Calculated properties

According to r²SCAN+rVV10, Hf(MeCp)2Me(OMe) adsorbed on bare Cu(111) (coverage 0.67 per nm², intact) has a distortion energy of the surface on adsorption of 0.02 eV, an adsorbate distortion energy of 0.10 eV, an interaction energy of the deformed adsorbate and surface of -1.30 eV and an E_c^nl contribution to E_ads of -0.77 eV. At the r²SCAN+rVV10 level, adsorption system of InBr3 on hydroxylated Al2O3(0001) (α phase), 15.3 bridging OH nm^-2 (coverage 0.73 per nm², intact) shows a distortion energy of the surface on adsorption of 1.07 eV, an adsorbate distortion energy of 1.23 eV, an interaction energy of the deformed adsorbate and surface of -4.75 eV, an E_c^nl contribution to E_ads of -0.52 eV, a ΔZPE of adsorption of 0.02 eV and a largest harmonic wavenumber of the adsorbed species of 218 cm-1. According to r²SCAN+rVV10, Al(NMe2)3 adsorbed on a free monolayer of MoS2 (coverage 0.72 per nm², intact) has a distortion energy of the surface on adsorption of 0.00 eV, an adsorbate distortion energy of 0.03 eV, an interaction energy of the deformed adsorbate and surface of -0.80 eV and an E_c^nl contribution to E_ads of -0.59 eV. At the r²SCAN+rVV10 level, CF2 at the CH3-terminated Si(111) surface, one CH3 per topmost Si (coverage 0.87 per nm², intact) (remark: at best metastable, as a reacted form is lower in r2SCAN+rVV10) shows a distortion energy of the surface on adsorption of 0.00 eV, an adsorbate distortion energy of 0.00 eV, an interaction energy of the deformed adsorbate and surface of -0.16 eV, an E_c^nl contribution to E_ads of -0.09 eV, a ΔZPE of adsorption of 0.02 eV and a largest harmonic wavenumber of the adsorbed species of 1202 cm-1. At the r²SCAN+rVV10 level, RuO4/(2×2)-O/Ir(111) with a quarter monolayer of fcc-site O (coverage 0.98 per nm², intact) (remark: a bond of the surface opens) shows a distortion energy of the surface on adsorption of 0.46 eV, an adsorbate distortion energy of 1.54 eV, an interaction energy of the deformed adsorbate and surface of -4.50 eV, an E_c^nl contribution to E_ads of -0.56 eV, a ΔZPE of adsorption of -0.01 eV and a largest harmonic wavenumber of the adsorbed species of 958 cm-1. According to r²SCAN+rVV10, SiH3(NiPr2) on TiN(111) capped by 1 ML O in the N lattice sites of the next layer (coverage 1.08 per nm², intact) (remark: an idealized termination; at best metastable, as a reacted form is lower in r2SCAN+rVV10; a bond of the surface opens) has a distortion energy of the surface on adsorption of 1.51 eV, an adsorbate distortion energy of 0.58 eV, an interaction energy of the deformed adsorbate and surface of -2.94 eV and an E_c^nl contribution to E_ads of -0.54 eV. According to r²SCAN+rVV10, H2O adsorbate on a clean NiO(100) substrate (coverage 0.73 per nm², intact) (remark: no Hubbard U) has a distortion energy of the surface on adsorption of 0.05 eV, an adsorbate distortion energy of 0.01 eV, an interaction energy of the deformed adsorbate and surface of -0.80 eV, an E_c^nl contribution to E_ads of -0.13 eV, a ΔZPE of adsorption of 0.10 eV and a largest harmonic wavenumber of the adsorbed species of 3722 cm-1. At the r²SCAN+rVV10 level, SiH2 on F-terminated monoclinic HfO2(-111), 18.3 F per nm² (coverage 0.76 per nm², intact) (remark: the surface is metastable, as it has a lower form; a bond of the surface opens) shows a distortion energy of the surface on adsorption of 7.08 eV, an adsorbate distortion energy of 0.53 eV, an interaction energy of the deformed adsorbate and surface of -8.92 eV, an E_c^nl contribution to E_ads of -0.13 eV, a ΔZPE of adsorption of 0.24 eV and a largest harmonic wavenumber of the adsorbed species of 2378 cm-1. According to r²SCAN+rVV10, SiH(NMe2)3 adsorbed on bare rutile SnO2(110) (coverage 0.78 per nm², intact) (remark: at best metastable, as a reacted form is lower in r2SCAN+rVV10) has a distortion energy of the surface on adsorption of 0.74 eV, an adsorbate distortion energy of 1.06 eV, an interaction energy of the deformed adsorbate and surface of -4.30 eV and an E_c^nl contribution to E_ads of -0.86 eV. According to r²SCAN+rVV10, HfCl4/F-covered GaN(0001), 3 F per 4 top Ga (coverage 0.95 per nm², intact) (remark: the slab has an unscreened polarization field; a bond of the surface opens) has a distortion energy of the surface on adsorption of 1.95 eV, an adsorbate distortion energy of 1.50 eV, an interaction energy of the deformed adsorbate and surface of -6.51 eV, an E_c^nl contribution to E_ads of -0.54 eV, a ΔZPE of adsorption of 0.03 eV and a largest harmonic wavenumber of the adsorbed species of 396 cm-1. At the r²SCAN+rVV10 level, ZrCl4 on substrate-free monolayer h-BN (coverage 0.74 per nm², intact) shows a distortion energy of the surface on adsorption of 0.01 eV, an adsorbate distortion energy of 0.01 eV, an interaction energy of the deformed adsorbate and surface of -0.43 eV, an E_c^nl contribution to E_ads of -0.28 eV, a ΔZPE of adsorption of 0.01 eV and a largest harmonic wavenumber of the adsorbed species of 423 cm-1. According to r²SCAN+rVV10, AlMe3 adsorbed on hydroxylated wurtzite ZnO(10-10), with 3.0 terminal OH, 3.0 bridging OH and 3.0 H2O per nm² (coverage 0.75 per nm², intact) (remark: a bond of the surface opens) has a distortion energy of the surface on adsorption of 0.64 eV, an adsorbate distortion energy of 0.44 eV, an interaction energy of the deformed adsorbate and surface of -2.71 eV and an E_c^nl contribution to E_ads of -0.35 eV. According to r²SCAN+rVV10, hexafluoroacetylacetone (enol) adsorbed on bare CoSi2(111), ending in a Si-Co-Si trilayer (coverage 0.91 per nm², intact) has a distortion energy of the surface on adsorption of 0.67 eV, an adsorbate distortion energy of 3.05 eV, an interaction energy of the deformed adsorbate and surface of -5.29 eV and an E_c^nl contribution to E_ads of -0.69 eV. At the r²SCAN+rVV10 level, Ti(NMe2)4 adsorbed on bare AlN(10-10) (coverage 0.59 per nm², intact) (remark: partly dissociated, with a bond stretched by over 18%) shows a distortion energy of the surface on adsorption of 0.88 eV, an adsorbate distortion energy of 3.43 eV, an interaction energy of the deformed adsorbate and surface of -9.04 eV and an E_c^nl contribution to E_ads of -0.98 eV. According to r²SCAN+rVV10, SiH3(NiPr2) on O-precovered Mo(110) (half monolayer, threefold hollows, 2×1 periodicity) (coverage 0.89 per nm², intact) (remark: at best metastable, as a reacted form is lower in r2SCAN+rVV10) has a distortion energy of the surface on adsorption of 0.09 eV, an adsorbate distortion energy of 0.19 eV, an interaction energy of the deformed adsorbate and surface of -1.43 eV and an E_c^nl contribution to E_ads of -0.57 eV. At the r²SCAN+rVV10 level, Ti(NMe2)4 adsorbed on hydroxylated monoclinic ZrO2(-111), with 4.5 bridging OH per nm² (coverage 0.75 per nm², intact) (remark: a bond of the surface opens) shows a distortion energy of the surface on adsorption of 1.12 eV, an adsorbate distortion energy of 1.42 eV, an interaction energy of the deformed adsorbate and surface of -4.24 eV and an E_c^nl contribution to E_ads of -1.03 eV. At the r²SCAN+rVV10 level, H2O adsorbate on a clean TiC(100) substrate (coverage 0.82 per nm², intact) shows a distortion energy of the surface on adsorption of 0.05 eV, an adsorbate distortion energy of 0.00 eV, an interaction energy of the deformed adsorbate and surface of -0.76 eV, an E_c^nl contribution to E_ads of -0.12 eV, a ΔZPE of adsorption of 0.09 eV and a largest harmonic wavenumber of the adsorbed species of 3781 cm-1. At the r²SCAN+rVV10 level, SiMe3(OMe) adsorbed on bare RuAl(110) (coverage 1.00 per nm², intact) (remark: at best metastable, as a reacted form is lower in r2SCAN+rVV10) shows a distortion energy of the surface on adsorption of 0.06 eV, an adsorbate distortion energy of 0.13 eV, an interaction energy of the deformed adsorbate and surface of -1.23 eV and an E_c^nl contribution to E_ads of -0.50 eV. According to r²SCAN+rVV10, SiHMe3 adsorbed on amorphous SiO2 with 4.1 Si-CH3 per nm² (coverage 0.69 per nm², intact) (remark: one small patch, and a learned potential made the glass) has a distortion energy of the surface on adsorption of 0.04 eV, an adsorbate distortion energy of 0.01 eV, an interaction energy of the deformed adsorbate and surface of -0.47 eV and an E_c^nl contribution to E_ads of -0.41 eV. At the r²SCAN+rVV10 level, SiMeCl3 adsorbed on bare Ru(0001) (coverage 0.99 per nm², intact) (remark: at best metastable, as a reacted form is lower in r2SCAN+rVV10) shows a distortion energy of the surface on adsorption of 0.07 eV, an adsorbate distortion energy of 0.03 eV, an interaction energy of the deformed adsorbate and surface of -0.95 eV and an E_c^nl contribution to E_ads of -0.54 eV. At the r²SCAN+rVV10 level, SF6 adsorbate on a clean InP(110) substrate (coverage 0.68 per nm², intact) (remark: at best metastable, as a reacted form is lower in r2SCAN+rVV10) shows a distortion energy of the surface on adsorption of 0.00 eV, an adsorbate distortion energy of 0.01 eV, an interaction energy of the deformed adsorbate and surface of -0.32 eV and an E_c^nl contribution to E_ads of -0.21 eV. According to r²SCAN+rVV10, BF3(ads) on β-Si3N4(0001), surface termination 6.0 NH2/nm² + 6.0 NH/nm² (coverage 0.67 per nm², intact) has a distortion energy of the surface on adsorption of 0.44 eV, an adsorbate distortion energy of 1.49 eV, an interaction energy of the deformed adsorbate and surface of -3.42 eV, an E_c^nl contribution to E_ads of -0.18 eV, a ΔZPE of adsorption of 0.02 eV and a largest harmonic wavenumber of the adsorbed species of 1166 cm-1. According to r²SCAN+rVV10, HfI4 adsorbed on bare RuO2(110) (coverage 0.85 per nm², intact) (remark: the slab's magnetism is unchecked; the slab's magnetism is probably much exaggerated; at best metastable, as a reacted form is lower in r2SCAN+rVV10) has a distortion energy of the surface on adsorption of 1.04 eV, an adsorbate distortion energy of 2.75 eV, an interaction energy of the deformed adsorbate and surface of -7.86 eV, an E_c^nl contribution to E_ads of -0.91 eV, a ΔZPE of adsorption of 0.01 eV and a largest harmonic wavenumber of the adsorbed species of 170 cm-1. According to r²SCAN+rVV10, AlMe3 adsorbed on bare β-Mo2N(001) (coverage 0.69 per nm², intact) (remark: the surface is metastable, as it has a lower form) has a distortion energy of the surface on adsorption of 0.34 eV, an adsorbate distortion energy of 1.44 eV, an interaction energy of the deformed adsorbate and surface of -4.42 eV and an E_c^nl contribution to E_ads of -0.60 eV.